crystal  symmetry  case  functional  remark  result
2H-molybdenum(IV) sulfide  P6<sub>3</sub>/mmc, #194  Mg<sub>i</sub> defect  r²SCAN+rVV10 with HSE06 band edges  a further charge may be stable; a lower state may be missing  highest thermodynamically stable charge state 2 e; lower end of the stable charge-state range 0.00 e
zinc-blende ZnSe  F-43m, #216  Cu<sub>Zn</sub> defect  r²SCAN with HSE06 band edges  a further charge may be stable; this method missed its lab check  highest thermodynamically stable charge state 0.00 e; lower end of the stable charge-state range -1 e
CuAu-ordered GaAlAs2  P-4m2  Sb on Ga's site, an ordered alloy  r²SCAN with HSE06 band edges  -  highest thermodynamically stable charge state 2 e; lower end of the stable charge-state range 0.00 e
indium(III) antimonide-I  -  W<sub>In</sub> defect  r²SCAN+rVV10 with HSE06 band edges  a further charge may be stable; this method missed its lab check  highest thermodynamically stable charge state 1 e; lower end of the stable charge-state range 0.00 e
cubic BN (boron nitride)  F-43m, #216  Fe<sub>B</sub> defect  HSE  this method missed its lab check  highest thermodynamically stable charge state 1 e; lower end of the stable charge-state range -1 e
C40 moly disilicide  -  W<sub>i</sub> defect  r²SCAN with HSE06 band edges  a lower state may be missing; a charge may not be stable; a further charge may be stable; this method missed its lab check  highest thermodynamically stable charge state 2 e; lower end of the stable charge-state range 0.00 e
α-gallia  -  Si<sub>i</sub> defect  r²SCAN with HSE06 band edges  a further charge may be stable; a lower state may be missing  highest thermodynamically stable charge state 4 e; lower end of the stable charge-state range 0.00 e
cubic CaF<sub>2</sub> (calcium difluoride)  Fm-3m, #225  Cl<sub>F</sub> defect  HSE  a further charge may be stable; the carriers may be the host's own; a charge may not be stable  highest thermodynamically stable charge state 4 e
Te on Ga's site in free-standing monolayer GaTe  -  -  HSE  -  q<sub>max</sub> (stable charge states) 1 e; lowest accessible stable charge state q -1 e
monoclinic ordered Hf<sub>0.5</sub>Zr<sub>0.5</sub>O<sub>2</sub>  P2<sub>1</sub>, #4  As<sub>Zr</sub> defect, atomically ordered alloy  HSE  this method missed its lab check  highest thermodynamically stable charge state 1 e; lower end of the stable charge-state range -1 e
monoclinic ordered Sc<sub>0.125</sub>Al<sub>0.875</sub>N  Cm, #8  Ta<sub>i</sub> defect, atomically ordered alloy  r²SCAN with HSE06 band edges  a lower state may be missing  highest thermodynamically stable charge state 5 e; lower end of the stable charge-state range -2 e
B20 ruthenium monosilicide  -  I<sub>Si</sub> defect  HSE  a charge may not be stable; a further charge may be stable; this method missed its lab check  highest thermodynamically stable charge state 3 e
zinc-blende InP  F-43m  Ir on In's site  r²SCAN+rVV10 with HSE06 band edges  -  highest thermodynamically stable charge state 2 e; lower end of the stable charge-state range -1 e
monoclinic B<sub>4</sub>C (tetraboron carbide)  Cm, #8  As<sub>C</sub> defect, at the 2a Wyckoff position with 6 B nearest neighbours, average distance 1.74 Å  r²SCAN with HSE06 band edges  this method missed its lab check  highest thermodynamically stable charge state 1 e; lower end of the stable charge-state range -1 e
cubic indium(III) arsenide  F-43m, #216  Ca<sub>In</sub> defect  HSE  this method missed its lab check  highest thermodynamically stable charge state 0.00 e; lower end of the stable charge-state range -1 e
3C-SiC  F-43m  Ga on Si's site  HSE  a further charge may be stable; not checked against measurements  highest thermodynamically stable charge state 0.00 e; lower end of the stable charge-state range -1 e
monoclinic Al<sub>3</sub>YN<sub>4</sub>  Cm, #8  B<sub>i</sub> defect, atomically ordered alloy  HSE  a lower state may be missing; the guest may have taken a host atom's site; this method missed its lab check  highest thermodynamically stable charge state 3 e
cubic aluminium arsenide  -  Co<sub>Al</sub> defect  r²SCAN with HSE06 band edges  this method missed its lab check  highest thermodynamically stable charge state 0.00 e; lower end of the stable charge-state range -1 e
B-Ta2O5  C2/c  interstitial W  r²SCAN with HSE06 band edges  a lower state may be missing; a further charge may be stable  highest thermodynamically stable charge state 6 e; lower end of the stable charge-state range 0.00 e
zinc-blende Ge<sub>0.5</sub>Si<sub>0.5</sub>  -  F<sub>Ge</sub> defect  HSE  -  highest thermodynamically stable charge state 1 e; lower end of the stable charge-state range -1 e
cubic yttrium(III) oxide  -  F<sub>i</sub> defect  HSE  a lower state may be missing; the guest may have taken a host atom's site; a further charge may be stable; this method missed its lab check  highest thermodynamically stable charge state 1 e
AlSb  F-43m  H on Sb's site  DD-RSH-CAM  a further charge may be stable  highest thermodynamically stable charge state 2 e; lower end of the stable charge-state range -2 e
c-elemental silicon  -  B<sub>Si</sub> defect  r²SCAN with HSE06 band edges  this method missed its lab check  highest thermodynamically stable charge state 0.00 e; lower end of the stable charge-state range -1 e
rutile (titania)  -  P<sub>i</sub> defect  r²SCAN with HSE06 band edges  a lower state may be missing; a further charge may be stable  highest thermodynamically stable charge state 5 e; lower end of the stable charge-state range 3 e
GaAl7N8  Cm  Zn on Ga's site, an ordered alloy  HSE  a lower state may be missing; a further charge may be stable; not checked against measurements  highest thermodynamically stable charge state 1 e; lower end of the stable charge-state range -1 e
monoclinic As<sub>2</sub>Se<sub>3</sub> (arsenic(III) selenide)  C2/m, #12  Zn<sub>i</sub> defect  DD-RSH-CAM  a further charge may be stable; a lower state may be missing; this method missed its lab check  highest thermodynamically stable charge state 2 e; lower end of the stable charge-state range 0.00 e
cubic ordered InAs<sub>0.25</sub>P<sub>0.75</sub>  P-43m, #215  Cr<sub>i</sub> defect, atomically ordered alloy  r²SCAN+rVV10 with HSE06 band edges  a lower state may be missing; a further charge may be stable; a charge may not be stable  highest thermodynamically stable charge state 2 e
polar orthorhombic zirconium oxide  -  Be<sub>Zr</sub> defect  r²SCAN with HSE06 band edges  a further charge may be stable  highest thermodynamically stable charge state 0.00 e; lower end of the stable charge-state range -2 e
rhombohedral lanthanum aluminum oxide  R-3c, #167  Pt<sub>i</sub> defect  r²SCAN with HSE06 band edges  a lower state may be missing; a further charge may be stable; the carriers may be the host's own; a charge may not be stable  highest thermodynamically stable charge state 3 e
α-Si3N4  P31c  Ag on Si's site, on the 6c site with 4 N neighbours at a mean 1.74 Å  r²SCAN with HSE06 band edges  -  highest thermodynamically stable charge state 1 e; lower end of the stable charge-state range -3 e
tetragonal ordered Ge<sub>0.25</sub>Si<sub>0.75</sub>  P-4m2, #115  Cd<sub>Si</sub> defect, ordered alloy, host site 2g (neighbors: 2 × Si, 2 × Ge, ⟨d⟩ = 2.38 Å)  r²SCAN with HSE06 band edges  a further charge may be stable; this method missed its lab check  highest thermodynamically stable charge state 0.00 e
alpha-arsenic(III) telluride  -  Ru<sub>As</sub> defect, at the 4i position with 6 Te nearest neighbours at 2.87 Å on average  HSE  a further charge may be stable; this method missed its lab check  highest thermodynamically stable charge state 0.00 e; lower end of the stable charge-state range -1 e